## amorphous indium gallium zinc oxide with an atomic ratio of In:Ga:Zn = 2:2:1, In atom (bonded to 5 O and 1 H; to 6 O without the defect; 1.93 Å from the defect) at interstitial H (charge -1; as H on metal; nearest metals Zn at 1.6 Å, In at 1.9 Å, In at 3.0 Å, Zn at 3.3 Å and Zn at 3.3 Å)
LAK on r2SCAN geometries results
remark: such values missed their lab check, which had only other elements; a learned potential made the glass; usually not the lowest form at this charge; includes a lasting rearrangement of the glass
indium-115 quadrupolar coupling C_Q: -134 MHz

## the reaction CH3NC(CH3)N* → CH3CNCH3* + N* on Ru/Si-terminated CsCl-type RuSi(110)
RPBE//rev-vdW-DF2 results
forward activation barrier from the adsorbed reactant: 0.55 eV

## densified amorphous SiO2, one HF molecule, at one cell's lowest site, centred 2.82 Å from the nearest atom of the undisturbed glass, closest contact H to O 1.80 Å, at rest
r2SCAN+rVV10 results
remark: the glass is a bond-switching model
highest harmonic frequency of the guest (host atoms fixed): 3670 cm-1
2nd highest harmonic vibrational wavenumber of the guest in the rigid glass: 660 cm-1
ω_harm of the guest (3rd highest mode, fixed host): 560 cm-1
4th largest harmonic wavenumber of the guest species with the host immobilized: 150 cm-1
5th largest harmonic wavenumber of the guest species with the host immobilized: 100 cm-1
6th largest harmonic wavenumber of the guest species with the host immobilized: 80 cm-1

## the gas-phase ion-pair formation e⁻ + GeMe3(NHMe) → GeMe3⁻ + NHMe⁺ (rearranged) + e⁻
ωB97M-V//ωB97X-D3(BJ) results
remark: not checked against measurements
0 K thermochemical threshold energy: 8.20 eV

## m-hafnium(IV) oxide, lithium interstitial, charge +1, no free-carrier scattering, 1e20 defects/cm³, averaged over directions
HSE06 (partly with r2SCAN force constants) + T-matrix and Boltzmann transport results
remark: the same calculation in r2SCAN missed its lab check on dopants that give free carriers; the defect's scattering is probably a little low; the host's anharmonic force constants fit less well than usual; rough, as an atom is too loosely held to be harmonic
lattice thermal conductivity at room temperature with a boundary scattering length of 20 nm: 4.96 W/m·K
lattice thermal conductivity at room temperature with a boundary scattering length of 100 nm: 7.59 W/m·K
lattice thermal conductivity at room temperature with a boundary scattering length of 1000 nm: 10.5 W/m·K

## gas-phase ion-pair formation e⁻ + CF2=CFCH=CH2 → CF2CFCHCH⁺ (rearranged) + H⁻ + e⁻, parent molecule: 1,1,2-trifluoro-1,3-butadiene
r2SCAN-D4//ωB97X-D3(BJ) results
remark: not checked against measurements
0 K thermochemical threshold energy: 11.06 eV

## SiF3I adsorbed on Si-terminated tetragonal MoSi2(112)
detailed balance with unit sticking on rev-vdW-DF2 results
remark: this method missed its lab check on binding energies
log10 k_des (s⁻¹) at 200 °C: 12.8
log10 k_des (s⁻¹) at 300 °C: 13.3
log10 k_des (s⁻¹) at 400 °C: 13.6

## (111) surface of iridium with 25% of its fcc hollows occupied by oxygen in a 2×2 superstructure, C atom (bonded to 3 H and N; C-N 1.46 Å; one of 8 alike) of intact adsorbed Ta(NMe2)5, coverage 0.98 per nm²
r2SCAN+rVV10 results
remark: at best metastable, as a reacted form is lower
minimum C–H bond length: 1.09 Å
max. C-H bond distance: 1.10 Å
height relative to the topmost heavy atom of the surface before adsorption: 3.0 Å

## the reaction BH2N(CH3)2* → BHN(CH3)2* + H* on Mo(321)
RPBE//rev-vdW-DF2 results
remark: not checked against measurements
ΔE_rxn (species adsorbed separately): -0.32 eV

## solid Ir(C6H10)(C5H5) (C6H10 has SMILES C=C(C)C(=C)C), molecular crystal, space group P21/c, 4 formula units per primitive cell, hypothetical packing copied from the Co analogue
rev-vdW-DF2 results
remark: this method missed its lab check on differences between like compounds; melting and decomposition are ignored; this method overstates metal-organics' vapor pressures, on average over tenfold; this functional's sublimation energies depend on the pseudopotentials
log10 VP (Pa, 25 °C): 0.2
log10 VP (Pa, 75 °C): 2.4
log10 VP (Pa, 125 °C): 4.0
T_sub at a vapor pressure of 1 Torr: 340 K

## hydroxylated wurtzite ZnO(0001) with 5.6 bridging OH/nm², reaction O-H* + GaCl3 → O-GaCl2* + HCl (first ligand exchange), 1.08 nm² cell
transition-state theory on rev-vdW-DF2//r2SCAN+rVV10 results
remark: r2SCAN+rVV10 missed its lab check on barriers; the polar slab has an unscreened field; the products lie above the transition state; the saddle may be that of another motion
log10(k/s⁻¹) from an intermediate at 100 °C: -9.4
log10(k/s⁻¹) from an intermediate at 200 °C: -4.4
log10(k/s⁻¹) from an intermediate at 300 °C: -1.1
log10(k/s⁻¹) from an intermediate at 400 °C: 1.2

## Mo on S's site in free-standing monolayer MoS2 (2H) under 4% biaxial tension
hybrid DFT (HSE06) results
remark: not checked against measurements
E_form (neutral, ref. bcc Mo and α-S): 5.05 eV
E^f(q = 0) at the Mo-rich limit: 3.66 eV
E^f(q = 0) at the S-rich limit: 7.82 eV

## amorphous InGaZnO4, O atom (neighbours Ga at 2.05 Å (which has 6 O), In at 2.11 Å (6 O), In at 2.15 Å (3 O), In at 2.25 Å (5 O); 2.14 Å from the defect) at an O vacancy (charge 0; the missing O was bonded to 3 In and 1 Ga; nearest metals In at 1.7 Å, In at 2.2 Å, Ga at 2.2 Å, In at 2.3 Å and Ga at 3.5 Å), 1 eV broadening, energy scale calibrated to ZnO's measured peak
r2SCAN with half a core hole results
remark: such values missed their lab check; a learned potential made the glass; it may ionize in a larger cell
oxygen K-edge XAS onset (0.25 Mb cross-section threshold): 531.15 eV
center of gravity of the O K-edge absorption from 528 to 548 eV: 538.53 eV
E_peak (O K-edge XAS, peak 1 of 2): 535.0 eV
energy of the 2nd of 2 maxima in the oxygen K-edge X-ray absorption spectrum: 541.3 eV

## zinc-blende SiGe, zinc interstitial, an ordered alloy, net spin 0 μB at charge +2 and 1 μB at charge +1
DD-r2SCAN results
remark: such values missed their lab check
luminescence band width at 0 K for capture of an electron by the defect with charge +2: 0.05 eV
free-to-bound emission linewidth at 0 K (hole capture in charge state +1): 0.05 eV

## gaseous Ru(CO)2(NH3), name: amminedicarbonylruthenium
ωB97M-V//ωB97X-D3(BJ) results
Ru 4d character of the orbital vacated on vertical ionization: 78 %
Ru 5s character of the orbital vacated on vertical ionization: 18 %
r_rms (ionized orbital, vertical ionization): 1.3 Å

## O at the Σ3 (111)[1-10] symmetric tilt grain boundary in bcc W, interstitial, 2.87 solute atoms per nm²
PBEsol + spin-orbit coupling + Landauer transport results
remark: the same calculation in r2SCAN missed its lab check on pure metals' clean boundaries; the functionals differ widely on the added resistance; may not be converged
solute contribution to the specific grain boundary resistance: -0.090 fΩ m²
area-specific resistance: 1.36 fΩ m²
average probability of electron reflection: 51.8 %
area-normalized Landauer conductance: 0.3817 ×10¹⁵ S/m²